Task: estimate the r²SCAN result for Sc9Al3N2 (P-3m1) (+3% (0001) biaxial strain).
Answer: (0001) out-of-plane strain -1.154 %

Q: What does PBEsol give for CaMn2Sb2 (P-3m1) (+2% (0001) biaxial strain) (remark: not the ground state)?
A: The (0001) out-of-plane strain is -2.221 %.

Q: What does r2SCAN+D3(BJ) give for 4Hc-TaSe2 (P63mc) (-0.5% biaxial strain in the (0001) plane)?
A: The (0001) out-of-plane strain is 0.126 %.

Task: estimate the r²SCAN result for Au2SnSb2 (R-3m) (+1.5% biaxial strain in the (0001) plane).
Answer: (0001) out-of-plane strain -2.141 %

Q: What does HSE06 give for CsBiSSe (R3m) (-1.6% (0001) biaxial strain)?
A: The (0001) out-of-plane strain is 1.110 %.

Q: What does r²SCAN give for AgSnSb (P3m1) (+0.5% (0001) biaxial strain)?
A: The (0001) out-of-plane strain is -0.746 %.

Task: estimate the r²SCAN result for Ca2PdCuP2 (P-6m2) (+2% (0001) biaxial strain).
Answer: (0001) out-of-plane strain -1.294 %

Q: What does PBEsol give for Fe2Co (P-3m1) (-1.2% (0001) biaxial strain)?
A: The (0001) out-of-plane strain is 0.802 %.

Task: estimate the r²SCAN result for In2Al4P3Sb3 (P3m1) (-2% (0001) biaxial strain).
Answer: (0001) out-of-plane strain 1.062 %

Task: estimate the r²SCAN result for Ca2Au2AsSb (P3m1) (+3% (0001) biaxial strain).
Answer: (0001) out-of-plane strain -2.650 %

Q: What does PBEsol give for Ba2LaSbO6 (R-3) (-1.5% biaxial strain in the (0001) plane)?
A: The (0001) out-of-plane strain is 1.765 %.

Q: What does PBEsol give for CoNi5 (P-62m) (-1% (0001) biaxial strain)?
A: The (0001) out-of-plane strain is 0.677 %.

Task: estimate the r²SCAN result for WTi2Mo2C5 (R3m) (-3.6% (0001) biaxial strain).
Answer: (0001) out-of-plane strain 3.058 %

Task: estimate the r²SCAN result for InGaP2 (P3m1) (-1.5% (0001) biaxial strain).
Answer: (0001) out-of-plane strain 0.665 %

Task: estimate the r²SCAN result for Y3PSb2 (P-3m1) (+1.5% (0001) biaxial strain).
Answer: (0001) out-of-plane strain -1.232 %

Q: What does r²SCAN give for Ga6AlAsSb6 (R3m) (+1% (0001) biaxial strain)?
A: The (0001) out-of-plane strain is -0.458 %.

Task: estimate the r2SCAN+D3(BJ) result for Nb2ZrSeTe5 (P3m1) (+2.4% (0001) biaxial strain).
Answer: (0001) out-of-plane strain -1.595 %

Task: estimate the r2SCAN+rVV10 result for NbMo3SSe7 (P3m1) (-0.8% (0001) biaxial strain).
Answer: (0001) out-of-plane strain 0.347 %

Q: What does r²SCAN give for TiMnO3 (R3c) (-2.4% biaxial strain in the (0001) plane)?
A: The (0001) out-of-plane strain is 2.389 %.

Task: estimate the PBEsol result for Co3Ni (R-3m) (-3% (0001) biaxial strain).
Answer: (0001) out-of-plane strain 1.682 %

Task: estimate the PBEsol result for HgZnSSe (R3m) (-3% (0001) biaxial strain).
Answer: (0001) out-of-plane strain 2.354 %

Q: What does r²SCAN give for UBi2O6 (P-3m1) (+1% (0001) biaxial strain)?
A: The (0001) out-of-plane strain is -1.019 %.

Q: What does r²SCAN give for Co4CuAl5 (R-3m) (+1% (0001) biaxial strain)?
A: The (0001) out-of-plane strain is -0.453 %.

Task: estimate the HSE06 result for CsPbInCl6 (P312) (-1.5% biaxial strain in the (0001) plane).
Answer: (0001) out-of-plane strain 2.215 %

Q: What does r²SCAN give for Ni2CuSn4 (R-3m) (+1% (0001) biaxial strain)?
A: The (0001) out-of-plane strain is -0.747 %.

Q: What does r²SCAN give for Ge4Si5C3 (P3m1) (-0.8% (0001) biaxial strain)?
A: The (0001) out-of-plane strain is 0.359 %.

Task: estimate the HSE06 result for Na2ZrSeO6 (R-3) (+2% (0001) biaxial strain).
Answer: (0001) out-of-plane strain -1.298 %

Task: estimate the PBEsol result for Ti3Cu2In3 (P-62m) (+1.6% (0001) biaxial strain).
Answer: (0001) out-of-plane strain -1.692 %

Task: estimate the r²SCAN result for YPdGa (P-62m) (-0.8% (0001) biaxial strain).
Answer: (0001) out-of-plane strain 0.898 %

Task: estimate the HSE06 result for Be2Mg3Se2Te3 (R3m) (+2% (0001) biaxial strain).
Answer: (0001) out-of-plane strain -1.140 %

Task: estimate the HSE06+D3 result for rhombohedral S (R-3) (+1.5% biaxial strain in the (0001) plane).
Answer: (0001) out-of-plane strain -0.983 %

Q: What does r²SCAN give for NaLaNiCuAs2 (P-6m2) (-0.8% (0001) biaxial strain)?
A: The (0001) out-of-plane strain is 0.676 %.